compound  symmetry  system  functional  remark  result
monoclinic In3GaN4  Pm  Al-on-Ga substitution (AlGa), 1 in 4  DFT (LDA)  -  unit cell dimension a 5.535 Å; b 3.403 Å; length of lattice vector c 5.932 Å; mean distance between the dopant and its 4 nearest neighbours 1.926 Å; lattice volume change on a per-atom basis -0.416 %
hexagonal BP (boron phosphide)  P-6m2  neutral interstitial B (B_i), 36-atom cell, P-rich  MACE-MPA-0 (machine-learned potential)  doubtful: it includes the strain energy of another functional's geometry  defect formation energy 1.04 eV